## GeV3O9 (Cc)
Boltzmann equation in the hybrid HSE06 results
remark: without scattering by spins
κ_L,max/κ_L,min at 300 K (HSE06, BTE): 1.30
lattice thermal conductivity along the least conductive direction at 300 K (BTE, HSE06): 1.84 W/m-K
average lattice thermal conductivity at 300 K (HSE06): 2.06 W/m-K

## LuMoO4 (C2/c)
Boltzmann equation in the hybrid HSE06 results
remark: without scattering by spins
κ_L,max/κ_L,min at 300 K (HSE06, BTE): 1.31
lattice thermal conductivity along the least conductive direction at 300 K (BTE, HSE06): 4.42 W/m-K
average lattice thermal conductivity at 300 K (HSE06): 5.25 W/m-K

## Ho2GeCl2 (P-3m1)
Boltzmann equation in the hybrid HSE06+D3 results
remark: relaxed again to a c axis 11% shorter than its try's
κ_L,max/κ_L,min at 300 K (HSE06, BTE): 6.82
wave-like tunneling fraction of κ_L at 300 K from the Boltzmann transport equation with HSE06: 1.20 %
average phonon linewidth-to-frequency ratio at 300 K from the Boltzmann transport equation with HSE06: 1.00 %
lattice thermal conductivity along the least conductive direction at 300 K (BTE, HSE06): 1.16 W/m-K
average lattice thermal conductivity at 300 K (HSE06): 5.68 W/m-K

## cavoite (CaV3O7)
Boltzmann equation in the hybrid HSE06 results
remark: without scattering by spins
κ_L,max/κ_L,min at 300 K (HSE06, BTE): 3.03
lattice thermal conductivity along the least conductive direction at 300 K (BTE, HSE06): 2.16 W/m-K
average lattice thermal conductivity at 300 K (HSE06): 4.95 W/m-K

## Hf3Al3N (Fd-3m)
Boltzmann equation in the hybrid HSE06 results
remark: without scattering by electrons; metallic, and in good metals electrons carry most of the heat; the lattice part leaves out scattering by electrons, so may be too high
κ_L,max/κ_L,min at 300 K (HSE06, BTE): 1.00
lattice thermal conductivity along the least conductive direction at 300 K (BTE, HSE06): 5.68 W/m-K
average lattice thermal conductivity at 300 K (HSE06): 5.68 W/m-K

## defect chalcopyrite MnGa2S4
Boltzmann equation in the hybrid HSE06 results
remark: without scattering by spins
κ_L,max/κ_L,min at 300 K (HSE06, BTE): 1.44
lattice thermal conductivity along the least conductive direction at 300 K (BTE, HSE06): 10.28 W/m-K
HSE06-BTE ⟨κ_l⟩ at 300 K: 11.79 W/m-K
HSE06 mean lattice thermal conductivity κ_lat at 300 K including boundary scattering in 50 nm grains: 3.9 W/m-K

## CrVMoO7 (P-1)
Boltzmann equation in the hybrid HSE06 results
remark: without scattering by spins
κ_L,max/κ_L,min at 300 K (HSE06, BTE): 1.52
lattice thermal conductivity along the least conductive direction at 300 K (BTE, HSE06): 2.92 W/m-K
average lattice thermal conductivity at 300 K (HSE06): 3.55 W/m-K

## V2SiO5 (I41/amd)
Boltzmann equation in the hybrid HSE06 results
remark: without scattering by spins
κ_L,max/κ_L,min at 300 K (HSE06, BTE): 2.16
lattice thermal conductivity along the least conductive direction at 300 K (BTE, HSE06): 8.46 W/m-K
HSE06-BTE ⟨κ_l⟩ at 300 K: 15.00 W/m-K
HSE06 mean lattice thermal conductivity κ_lat at 300 K including boundary scattering in 20 nm grains: 7.38 W/m-K

## Mn2TiO6 (P-31m)
Boltzmann equation in the hybrid HSE06 results
remark: without scattering by spins
κ_L,max/κ_L,min at 300 K (HSE06, BTE): 1.18
lattice thermal conductivity along the least conductive direction at 300 K (BTE, HSE06): 9.10 W/m-K
average lattice thermal conductivity at 300 K (HSE06): 10.18 W/m-K

## Gd3ScO6 (Cmc21)
Boltzmann equation in the hybrid HSE06 results
remark: without scattering by spins
κ_L,max/κ_L,min at 300 K (HSE06, BTE): 1.49
lowest principal lattice thermal conductivity κ_lat at T = 300 K with the HSE06 hybrid functional: 2.81 W/m-K
HSE06-BTE ⟨κ_l⟩ at 300 K: 3.34 W/m-K

## wolframite-type MnMoO4 (P2/c)
Boltzmann equation in the hybrid HSE06 results
remark: without scattering by spins
κ_L,max/κ_L,min at 300 K (HSE06, BTE): 3.06
lowest principal lattice thermal conductivity κ_lat at T = 300 K with the HSE06 hybrid functional: 1.56 W/m-K
HSE06-BTE ⟨κ_l⟩ at 300 K: 3.10 W/m-K

## LiNi3O4 (C2/m)
Boltzmann equation in the hybrid HSE06 results
remark: without scattering by spins
κ_L,max/κ_L,min at 300 K (HSE06, BTE): 1.39
lattice thermal conductivity along the least conductive direction at 300 K (BTE, HSE06): 7.97 W/m-K
HSE06-BTE ⟨κ_l⟩ at 300 K: 9.69 W/m-K
HSE06 mean lattice thermal conductivity κ_lat at 300 K including boundary scattering in 20 nm grains: 3.97 W/m-K

## Y2GaTe (Cmcm)
Boltzmann equation in the hybrid HSE06 results
remark: without scattering by electrons; metallic, and in good metals electrons carry most of the heat; the lattice part leaves out scattering by electrons, so may be too high
κ_L,max/κ_L,min at 300 K (HSE06, BTE): 2.89
lattice thermal conductivity along the least conductive direction at 300 K (BTE, HSE06): 3.74 W/m-K
average lattice thermal conductivity at 300 K (HSE06): 8.41 W/m-K

## β-CrPO4 (Cmcm)
Boltzmann equation in the hybrid HSE06 results
remark: without scattering by spins
κ_L,max/κ_L,min at 300 K (HSE06, BTE): 1.34
lattice thermal conductivity along the least conductive direction at 300 K (BTE, HSE06): 27.22 W/m-K
HSE06-BTE ⟨κ_l⟩ at 300 K: 30.75 W/m-K

## ScInS3 (Cmc21)
Boltzmann equation in the hybrid HSE06+D3 results
κ_L,max/κ_L,min at 300 K (HSE06, BTE): 5.11
wave-like tunneling fraction of κ_L at 300 K from the Boltzmann transport equation with HSE06: 2.28 %
average phonon linewidth-to-frequency ratio at 300 K from the Boltzmann transport equation with HSE06: 1.65 %
lattice thermal conductivity along the least conductive direction at 300 K (BTE, HSE06): 1.70 W/m-K
average lattice thermal conductivity at 300 K (HSE06): 5.54 W/m-K

## AlGeTe (R-3m)
Boltzmann equation in the hybrid HSE06+D3 results
κ_L,max/κ_L,min at 300 K (HSE06, BTE): 7.33
wave-like tunneling fraction of κ_L at 300 K from the Boltzmann transport equation with HSE06: 0.28 %
average phonon linewidth-to-frequency ratio at 300 K from the Boltzmann transport equation with HSE06: 0.38 %
lattice thermal conductivity along the least conductive direction at 300 K (BTE, HSE06): 3.44 W/m-K
average lattice thermal conductivity at 300 K (HSE06): 17.96 W/m-K

## ScMoO4 (Pbcn)
Boltzmann equation in the hybrid HSE06 results
remark: without scattering by spins, k-mesh untested
κ_L,max/κ_L,min at 300 K (HSE06, BTE): 1.10
lattice thermal conductivity along the least conductive direction at 300 K (BTE, HSE06): 6.50 W/m-K
average lattice thermal conductivity at 300 K (HSE06): 6.9 W/m-K

## Sr2CuO3 (Immm)
Boltzmann equation in the hybrid HSE06 results
remark: without scattering by spins
κ_L,max/κ_L,min at 300 K (HSE06, BTE): 1.38
lattice thermal conductivity along the least conductive direction at 300 K (BTE, HSE06): 6.93 W/m-K
average lattice thermal conductivity at 300 K (HSE06): 8.24 W/m-K

## Y3AgN (Imma)
Boltzmann equation in the hybrid HSE06 results
remark: without scattering by electrons; metallic, and in good metals electrons carry most of the heat; the lattice part leaves out scattering by electrons, so may be too high
κ_L,max/κ_L,min at 300 K (HSE06, BTE): 1.16
lattice thermal conductivity along the least conductive direction at 300 K (BTE, HSE06): 3.55 W/m-K
HSE06-BTE ⟨κ_l⟩ at 300 K: 3.76 W/m-K

## monoclinic NaNiO2
Boltzmann equation in the hybrid HSE06 results
remark: without scattering by spins
κ_L,max/κ_L,min at 300 K (HSE06, BTE): 4.41
lattice thermal conductivity along the least conductive direction at 300 K (BTE, HSE06): 7.56 W/m-K
average lattice thermal conductivity at 300 K (HSE06): 17.5 W/m-K

## NaCrF4 (P21/c)
Boltzmann equation in the hybrid HSE06 results
remark: without scattering by spins
κ_L,max/κ_L,min at 300 K (HSE06, BTE): 1.84
lattice thermal conductivity along the least conductive direction at 300 K (BTE, HSE06): 1.23 W/m-K
average lattice thermal conductivity at 300 K (HSE06): 1.7 W/m-K

## ilmenite-type MgGeO3
Boltzmann equation in the hybrid HSE06 results
κ_L,max/κ_L,min at 300 K (HSE06, BTE): 1.29
lattice thermal conductivity along the least conductive direction at 300 K (BTE, HSE06): 13.64 W/m-K
mean relative phonon linewidth at 300 K (HSE06): 1.2 %
HSE06-BTE ⟨κ_l⟩ at 300 K: 16.26 W/m-K

## BaNi2F6 (P-31m)
Boltzmann equation in the hybrid HSE06 results
remark: without scattering by spins
κ_L,max/κ_L,min at 300 K (HSE06, BTE): 1.25
lattice thermal conductivity along the least conductive direction at 300 K (BTE, HSE06): 2.72 W/m-K
HSE06-BTE ⟨κ_l⟩ at 300 K: 3.17 W/m-K
HSE06 mean lattice thermal conductivity κ_lat at 300 K including boundary scattering in 50 nm grains: 2.2 W/m-K

## Mg2InSbO6 (R3)
Boltzmann equation in the hybrid HSE06 results
κ_L,max/κ_L,min at 300 K (HSE06, BTE): 1.09
lattice thermal conductivity along the least conductive direction at 300 K (BTE, HSE06): 10.31 W/m-K
mean relative phonon linewidth at 300 K (HSE06): 1.2 %
HSE06-BTE ⟨κ_l⟩ at 300 K: 10.64 W/m-K

## Mg2InCr3S8 (R-3m)
Boltzmann equation in the hybrid HSE06 results
remark: without scattering by spins
κ_L,max/κ_L,min at 300 K (HSE06, BTE): 1.05
lattice thermal conductivity along the least conductive direction at 300 K (BTE, HSE06): 11.71 W/m-K
average lattice thermal conductivity at 300 K (HSE06): 11.9 W/m-K

## KPt4O8 (C2/m)
Boltzmann equation in the hybrid HSE06 results
remark: without scattering by spins
κ_L,max/κ_L,min at 300 K (HSE06, BTE): 44.15
lattice thermal conductivity along the least conductive direction at 300 K (BTE, HSE06): 0.72 W/m-K
average lattice thermal conductivity at 300 K (HSE06): 18.9 W/m-K

## MgFeCrO4 (Imma)
Boltzmann equation in the hybrid HSE06 results
remark: without scattering by spins
κ_L,max/κ_L,min at 300 K (HSE06, BTE): 1.08
lowest principal lattice thermal conductivity κ_lat at T = 300 K with the HSE06 hybrid functional: 29.88 W/m-K
HSE06-BTE ⟨κ_l⟩ at 300 K: 30.80 W/m-K

## ZnSe (P63mc)
Boltzmann equation in the hybrid HSE06 results
κ_L,max/κ_L,min at 300 K (HSE06, BTE): 1.27
lattice thermal conductivity along the least conductive direction at 300 K (BTE, HSE06): 12.21 W/m-K
mean relative phonon linewidth at 300 K (HSE06): 0.9 %
HSE06-BTE ⟨κ_l⟩ at 300 K: 14.43 W/m-K
observed: ZnSe (F-43m): thermal conductivity = 18 W/(m K) (300 K, CVD material)

## spinel Ni2GeO4
Boltzmann equation in the hybrid HSE06 results
remark: without scattering by spins
κ_L,max/κ_L,min at 300 K (HSE06, BTE): 1.00
lattice thermal conductivity along the least conductive direction at 300 K (BTE, HSE06): 34.67 W/m-K
average lattice thermal conductivity at 300 K (HSE06): 34.7 W/m-K

## Mg2HgTe3 (Cc)
Boltzmann equation in the hybrid HSE06 results
κ_L,max/κ_L,min at 300 K (HSE06, BTE): 1.23
lattice thermal conductivity along the least conductive direction at 300 K (BTE, HSE06): 1.55 W/m-K
mean relative phonon linewidth at 300 K (HSE06): 2.2 %
HSE06-BTE ⟨κ_l⟩ at 300 K: 1.74 W/m-K

## M'-type GdTaO4
Boltzmann equation in the hybrid HSE06 results
remark: without scattering by spins
κ_L,max/κ_L,min at 300 K (HSE06, BTE): 1.81
lattice thermal conductivity along the least conductive direction at 300 K (BTE, HSE06): 4.34 W/m-K
average lattice thermal conductivity at 300 K (HSE06): 6.26 W/m-K

## GaSiTe (R-3m)
Boltzmann equation in the hybrid HSE06+D3 results
κ_L,max/κ_L,min at 300 K (HSE06, BTE): 6.93
wave-like tunneling fraction of κ_L at 300 K from the Boltzmann transport equation with HSE06: 0.33 %
mean relative phonon linewidth at 300 K (HSE06): 0.4 %
lattice thermal conductivity along the least conductive direction at 300 K (BTE, HSE06): 4.48 W/m-K
HSE06-BTE ⟨κ_l⟩ at 300 K: 22.19 W/m-K